Computed values

Q: What does BEEF-vdW give for Pb_Sc (site 1 of 2) in YSc4AlN6 (Pmmm) (1 in 8) (remark: doubtful: it includes the strain energy of another functional's geometry)?
A: The energy of substitution is 6.53 eV.

Q: What does HSE12s give for the Sr2MnO3F (100) surface (P4/nmm) (9.5 Å film) (remark: not the ground state; doubtful: it includes the strain energy of another functional's geometry)?
A: The surface energy σ is 0.87 J/m^2.

Task: estimate the DFT-r2SCAN result for the NbRu2Al (110) surface (P4/mmm) (8.7 Å film).
Answer: surface energy σ 2.42 J/m^2

Q: What does DFT-r2SCAN give for Hg4ZnSe4Te (Imm2)?
A: The E_form is -0.31 eV per atom.

Q: What does DFT-PBEsol give for the FrRbMnF6 (110) surface (F-43m) (9.4 Å film)?
A: The magnetization M is 0.33 Bohr magnetons per atom.

Q: What does r²SCAN+rVV10 give for the MgPbSe2 (11-20) surface (R3m) (6.0 Å film)?
A: The VBM depth below vacuum is 5.23 eV.

Q: What does B3LYP give for Hg_Se^0 (site 3 of 4) in HgZn3S2Se2 (P3m1) (48-atom cell)?
A: The calculated largest Eg near the Fermi energy is 1.273 eV and the calculated gap between the highest occupied and lowest unoccupied levels is 1.273 eV.

Q: What does DFT (LDA) give for the (11-20) surface of MgLaNi2As2 (P-3m1) (8.2 Å film) (remark: doubtful: it includes the strain energy of another functional's geometry)?
A: The surface energy σ is 1.24 J/m^2.

Q: What does BLYP give for Sn substituting for Mg (12-fold site) in BaMg6Al2 (P4/mmm) (1 in 48) (remark: doubtful: it includes the strain energy of another functional's geometry)?
A: The energy of substitution is -0.45 eV.

Task: estimate the r²SCAN-L result for LaPdZnGa2 (I-4m2).
Answer: DOS near EF (about ±0.2 eV) 0.660 states/eV per atom

Task: estimate the DFT-HSE06 result for a neutral Mg-on-Ag antisite (8-fold site) in Mg4Au2Ag3 (P-3m1) (36-atom cell, from the pure elements) (remark: doubtful: it includes the strain energy of another functional's geometry).
Answer: ΔEf 0.27 eV

Task: estimate the DFT-r2SCAN result for Ni_Pd in Nb6VPd (I4/mmm) (1 in 4).
Answer: DOS near EF (about ±0.4 eV) 1.018 states/eV per atom